Computed values

Within transition-state theory on rev-vdW-DF2//r2SCAN+rVV10, the reaction O-Hf(NEt2)3* → O-HfH(NEt2)2* + EtN=CHMe (β-hydride elimination; following O-H* + Hf(NEt2)4 → O-Hf(NEt2)3* + HNEt2; the grafted Hf is bonded to one O and one OH of the surface) on α-cristobalite SiO2(101) terminated by 4.9 non-geminal single silanol groups per nm² (1.63 nm² cell) (remark: not checked against measurements; the products lie above the transition state) is found to have a log10 of the rate constant of crossing the barrier in s⁻¹ (100 °C) of -9.5, a log10 of the rate constant of crossing the barrier in s⁻¹ (200 °C) of -4.8, a log10 of the rate constant of crossing the barrier in s⁻¹ (300 °C) of -1.7 and a log10 of the rate constant of crossing the barrier in s⁻¹ (400 °C) of 0.4.

Within transition-state theory on HSE06-D3(BJ)//r2SCAN+rVV10, the reaction Si2H6(g) → SiH3* + SiH3* (dissociative adsorption) at two bonded surface atoms (bare Si and bare Si) on hydrogen-passivated silicon (110) surface outside the reaction site (1.25 nm² cell) (remark: r2SCAN+rVV10 missed its lab check on barriers) is found to have a log10 of the rate constant of crossing the barrier in s⁻¹ (from the adsorbed state, 800 °C) of 10.8 and a log10 of the rate constant of crossing the barrier in s⁻¹ (from the adsorbed state, 1000 °C) of 11.0.

The reaction SiH2Cl* + H* → SiH2* + HCl(g) (elimination from an adsorbed fragment; the group's Cl leaves with the other site's H) at the two atoms of one dimer (Ge-SiH2Cl and Ge-H) on otherwise hydrogen-terminated Si(001) 2x1 surface (2.36 nm² cell) was studied in transition-state theory on RPBE//r2SCAN+rVV10 (remark: not checked against measurements; a lower path may exist), where its log10 of the rate constant of crossing the barrier in s⁻¹ (from the start of the path, 400 °C) equals -6.0, its log10 of the rate constant of crossing the barrier in s⁻¹ (from the start of the path, 600 °C) equals -1.5, its log10 of the rate constant of crossing the barrier in s⁻¹ (from the start of the path, 800 °C) equals 1.3 and its log10 of the rate constant of crossing the barrier in s⁻¹ (from the start of the path, 1000 °C) equals 3.3.